Crystal & Space group & Case & Theory & Remark & E$_{surf}$ [J m-2] \\
\hline
Mg2Pb3S4Se & R-3m & (11-20) surface, 4.0 Å film & optPBE-vdW & doubtful: it includes the strain energy of another functional's geometry & 0.3 \\
ScZn2Ga2 & I4/mmm & (100) surface, 3.9 Å film & MACE-MPA-0 (machine-learned potential) & - & 1.0 \\
InCu$_{3}$O$_{2}$(010) & Cmce & slab thickness = 11.0 Å & HISS & doubtful: it includes the strain energy of another functional's geometry & 0.1 \\
CoNi$_{2}$Cu$_{2}$(10$\bar{1}$0) & P$\bar{3}$m1 & slab thickness = 8.6 Å & r²SCAN+rVV10 & doubtful: it includes the strain energy of another functional's geometry & 2.6 \\
FePt$_{4}$(100) & I4/m & slab thickness = 6.1 Å & hybrid DFT (HSE06) & doubtful: it includes the strain energy of another functional's geometry & 2.2 \\
BaIn$_{2}$Te$_{4}$(101) & P4/nbm & slab thickness = 13.6 Å & DFT-PBEsol & - & 0.4 \\
AgVF$_{6}$(100) & C2/m & slab thickness = 3.9 Å & DFT (r2SCAN) & doubtful: it includes the strain energy of another functional's geometry & 0.1 \\
Rh$_{6}$NiAl$_{5}$(010) & Cmmm & slab thickness = 18.8 Å & SevenNet-l3i5 (machine-learned potential) & - & 1.8 \\
NiAlNO(101) & P4/nmm & slab thickness = 12.5 Å & DFT-PBEsol & - & 0.7 \\
SrLaAuSTe$_{2}$(010) & Cmcm & slab thickness = 7.2 Å & SevenNet-l3i5 (machine-learned potential) & - & 0.4 \\
SrCaGe(100) & P4/nmm & slab thickness = 22.0 Å & LAK & doubtful: it includes the strain energy of another functional's geometry & 0.7 \\
Y2CuSe & Cmcm & (100) surface, 15.4 Å film & PET-OMAD-S (machine-learned potential) & - & 1.1 \\
Cd4HgSeTe4 & Imm2 & (100) surface, 6.8 Å film & r²SCAN+SOC & doubtful: it includes the strain energy of another functional's geometry & 0.3 \\
WMo9 & P4/mmm & (101) surface, 9.2 Å film & DFT-PBEsol & - & 3.6 \\
Ba$_{3}$Mg$_{2}$(101) & P4/mmm & slab thickness = 16.8 Å & HSE03 & doubtful: it includes the strain energy of another functional's geometry & 0.5 \\
NaHF$_{2}$(001) & Pnnm & slab thickness = 8.6 Å & BLYP & doubtful: it includes the strain energy of another functional's geometry & 0.3 \\
La$_{2}$NSeF(110) & C2/m & slab thickness = 11.4 Å & PET-MAD-S 1.6 (machine-learned potential) & - & 0.9 \\
Zr$_{4}$SnPN$_{2}$(11$\bar{2}$0) & P$\bar{6}$m2 & slab thickness = 5.0 Å & DFT (r2SCAN) & - & 1.7 \\
MoCoGa(110) & F$\bar{4}$3m & slab thickness = 5.9 Å & hybrid DFT (HSE06) & doubtful: it includes the strain energy of another functional's geometry & 2.8 \\
Y$_{3}$AgZn$_{2}$(101) & P4/mmm & slab thickness = 10.1 Å & PET-OMAD-S (machine-learned potential) & - & 1.3 \\
Sr$_{6}$Rh$_{2}$Ag(10$\bar{1}$1) & P$\bar{3}$1m & slab thickness = 9.5 Å & DFT-PBEsol & - & 0.5 \\
BaMg2Ge2 & I4/mmm & (100) surface, 9.2 Å film & HSE03+SOC & doubtful: it includes the strain energy of another functional's geometry & 0.9 \\
CaHg$_{2}$(11$\bar{2}$0) & P6/mmm & slab thickness = 7.3 Å & DFT (r2SCAN) & - & 0.8 \\
CsTlCu$_{2}$Cl$_{4}$(100) & I222 & slab thickness = 11.1 Å & DFT (LDA) & doubtful: it includes the strain energy of another functional's geometry & 0.2 \\